Simulation summary

tetragonal TaPd (space group P4/nmm, no. 129) / SCAN / density of electronic states g(E) within roughly 0.2 eV on either side of the Fermi level 0.493 states/eV per atom / mean Fermi speed 4.985 10⁵ m/s
orthorhombic WMoRuIr₅ (space group Pmm2, no. 25) / mBEEF / density of electronic states g(E) within roughly 0.2 eV on either side of the Fermi level 0.589 states/eV per atom
tetragonal Hf₅As₄ (space group I4/m, no. 87) / r2SCAN meta-GGA / density of electronic states g(E) within roughly 0.2 eV on either side of the Fermi level 0.533 states/eV per atom
Sr2IrPtO6 (space group P-3m1) / DFT-LDA / density of electronic states g(E) within roughly 0.2 eV on either side of the Fermi level 0.691 states/eV per atom